Ti4Ag7Au (space group I4mm) by OFR2 (remark: doubtful: it includes the strain energy of another functional's geometry) => ΔE_mix vs. P4/nmm TiAg2 and P4/nmm TiAu2 15.55 meV/atom